Calculated properties

[HISS] N on O's site in amorphous Ga-Zn oxide (Ga:Zn = 1:2) (remark: a learned potential made the glass; not checked against measurements, and a related check on crystals missed; a single hole may be bound too weakly): site-to-site scatter (1σ) of the effective correlation energy U = 0.61 eV